Calculated properties

ωB97M-V//r²SCAN+rVV10 run on Cl-terminated (-111) surface of monoclinic HfO2 with 9.2 Cl atoms per nm², ligand transfer Cl* + Zn(CH3)2 → CH3* + ZnCl(CH3), which hands CH3 to a top Hf atom (originally bonded to 4 O and 3 Cl), 1.31 nm² slab cell (remark: not checked against measurements; a far lower form of the product probably exists; includes the strain of a crowded layer; the product has a lower form) finished: reaction energy (from the separated reactants to the separated products) = 1.50 eV, desorption energy of the gaseous product = 0.99 eV
DFT (r2SCAN) run on initially bare Si(100), with buckled dimers (p(2×2)), after adding 10.2 Cl per nm², one impact of a neutral 15 eV Ar atom, incident along the normal, aimed at a point 0.1 Å from the middle of the widest gap between the top atoms, on a line that passes 0.29 Å from Cl 1.1 Å below the top and 0.60 Å from Si 3.0 Å below the top, slab at 0 K, at the moment of the greatest force on the projectile (remark: not checked against measurements; one trajectory, not a mean) finished: potential energy (relative to the slab at rest and the projectile far away) = 8.17 eV
r²SCAN+rVV10 run on a bilayer of H-WSeTe (Se-W-Te from the bottom) with its upper layer shifted 1/6 of the cell's long diagonal from AbA AbA stacking, sites lettered from the bottom, anions in capitals, AbA BcB is at 1/3 (remark: not checked against measurements) finished: energy relative to AbA BcB stacking = 49.80 meV per unit cell, interlayer spacing between the facing atomic planes = 3.780 Å, electrostatic potential step (vacuum above minus below) = 1390.6 mV
r²SCAN+rVV10 run on α-quartz SiO2(10-10) surface with vicinal silanols at 7.6 per square nanometre, Al atom (in C2H6Al; bonded to 2 C, and to 2 O of the surface) of the adsorbed product of the step O-H* + AlMe3 → O-AlMe2* + CH4, surface coverage 0.76 nm⁻² (remark: the product may have lower forms) finished: bond length Al-C = 1.95 Å, shortest bond length Al-O (to the surface) = 1.80 Å, longest bond length Al-O (to the surface) = 1.98 Å, height above the adsorbate-free surface's top heavy atom = 1.0 Å
DFT (r2SCAN) run on baddeleyite (ZrO2), selenium on the oxygen site, O site surrounded by 3 Zr atoms averaging 2.09 Å away, m_tot(q = +8) = 0 μB, m_tot(q = +7) = 1 μB (remark: it has rearranged away from the named sites; one charge is never the lowest (negative U); an unsure charge correction; from an extrapolated curve; such values missed their lab check) finished: relaxation energy (charge +8, from the geometry of charge +7) = 1.63 eV, Huang Rhys factor (charge +8, from the geometry of charge +7) = 44
harmonic transition-state theory on r²SCAN+rVV10//rev-vdW-DF2 run on reaction Si3H8* → SiH3SiH2* + SiH3* on Si-terminated tetragonal WSi2(112) precovered with 9.6 CO per nm², slab cell with a surface area of 1.24 nm² (remark: the same calculation in rev-vdW-DF2 missed its lab check on clean surfaces' barriers; the layer has a lower arrangement that the search missed; the surface itself rearranges; counts from the reactant's rearranged layer; the search may have missed a lower arrangement of the layer; may include a further rebuilding of the surface; the layer is metastable; a lower path may have been missed; no saddle, and the path may rise further) finished: log10 of the reaction probability per collision from the gas (300 °C, if the layer doesn't block it) = -25.2
r²SCAN on r²SCAN+rVV10 geometries run on Cl_Se-substituted γ-InSe (R3m) at an Cl fraction of 3.12% on the Se site, 5.3×10²⁰ cm⁻³, layered bulk, ordered neutral dopant array, site with 3 nearest In in its layer's upper half along z, undoped-host r2SCAN+rVV10 cell, no SOC (remark: the same calculation in HSE06 missed its lab check) finished: rise of the absorption edge (undoped host with as many electrons in rigid bands) = 0.881 eV, optical effective mass (undoped host with as many electrons in rigid bands) = 0.345 m_e, unscreened plasma energy (undoped host with as many electrons in rigid bands) = 1.46 eV
RPBE on r²SCAN geometries run on Pd2Si [P-62m], interstitial Ta (remark: not checked against measurements) finished: solution energy (against bulk Ta) = 1.28 eV
DFT (r2SCAN) run on amorphous In-Zn mixed oxide with a molar In-to-Zn ratio of 5:1, In atom (bonded to 6 O; 2.84 Å from the defect) at an O vacancy holding two H (charge +2; as one H on metal and a hydroxyl; the missing O was bonded to 3 In; nearest metals In at 1.9 Å, In at 2.2 Å, In at 2.7 Å, In at 3.1 Å and In at 3.3 Å) (remark: such values missed their lab check, which had only other elements; a learned potential made the glass) finished: quadrupole coupling C_Q of ¹¹⁵In = 204 MHz, field-gradient asymmetry η = 0.87
HISS run on interstitial H atom near the interface of an Al2O3 layer on Ge(001), interface 2, lower Ge (001) face/Al2O3, 7.0 Å on the Ge side, 2 Ge coordination for charge +1, 1 Ge coordination for charge -1 (remark: one site in one model; a metastable level in HSE06; the same calculation in HSE06 missed its lab check) finished: transition level above valence band of Ge (+1/0) = 0.75 eV, transition level above valence band of Ge (0/-1) = 0.34 eV
harmonic transition-state theory on r²SCAN+rVV10//rev-vdW-DF2 run on the reaction SiH3CH3* → SiH2CH3* + H* on Si-terminated Mo3Si(110) precovered with 11.1 C per nm², 1.35 nm² cell (remark: the same calculation in rev-vdW-DF2 missed its lab check on clean surfaces' barriers; the surface itself rearranges; the layer rearranges into a lower form than its reference; the layer has a lower arrangement that the search missed; counts from the reactant's rearranged layer; may include a further rebuilding of the surface) finished: log10 of the backward rate constant in s⁻¹ (300 °C, per site at unit coverages) = 1.8
rev-vdW-DF2 run on elementary step Al(CH3)2ClI* → Al(CH3)2I* + Cl* on the Al/Cu-terminated θ-CuAl2(101) surface (remark: this method puts whole depositions too far uphill; an adsorbate has partly split) finished: reaction energy (each species adsorbed separately) = -0.22 eV
r²SCAN+rVV10 on r²SCAN geometries run on initially bare TiN(100), after adding 8.4 Cl per nm², one impact of a neutral 25 eV Ar atom, incident along the normal, on a line that passes 1.36 Å from Cl 2.2 Å above the top and 1.01 Å from N 0.3 Å below the top, slab at 0 K, at the moment of the greatest force on the projectile (remark: not checked against measurements; one trajectory, not a mean) finished: potential energy (relative to the slab at rest and the projectile far away) = 12.49 eV
LAK ΔSCF on r²SCAN geometries run on amorphous InGaZnO4, In atom (with a share of the trapped electrons; neighbours O at 2.06, 2.20 and 2.30 Å; nearest metal Zn at 2.64 Å; 3.51 Å from the defect) at interstitial H (charge -1; as a hydroxyl; nearest metals Ga at 2.6 Å, Ga at 2.7 Å, In at 2.9 Å, Ga at 3.0 Å and Ga at 3.4 Å) (remark: not checked against measurements; a learned potential made the glass; metals trap two of the electrons, and in HSE06 such forms are almost never as stable as charge +1; includes a lasting rearrangement of the glass; without the cell's charged background, about 0.2 eV higher per unit of positive charge) finished: core-level In 3d binding-energy shift (relative to its element's mean in the defect-free film) = -0.17 eV
PBEsol ΔSCF on HSE06 geometries run on GaN with SiO2 films on its polar faces, Ga atom (bonded to 3 N at 1.96 to 2.00 Å; 0.0 Å from the defect's centre; 0.7 Å into the GaN from the interface at the Ga face (0001) of GaN) at a Ga dangling bond (backed by three N) (charge 0; spin moment 1 μB; 0.7 Å into the GaN from the interface at the Ga face (0001) of GaN) in a stack (remark: atoms' shifts narrowly missed their lab check; one small model of the interface) finished: initial-state part of the Ga 2p shift (relative to the same atom without the defect) = 0.34 eV, final-state (screening) part of the Ga 2p shift (relative to the same atom without the defect) = -0.22 eV
r²SCAN+rVV10 run on hydroxylated bixbyite In2O3(111), with 3.4 bridging OH per nm², band of the Si-O stretch of O bonded to two In and Si (one mode per cell) at the reacting site after the step O-H* + SiMe3(NMe2) → O-SiMe3* + HNMe2, 1.8 nm² cell (remark: noisy force constants; the product may have lower forms) finished: share of the named motion in the band = 76 %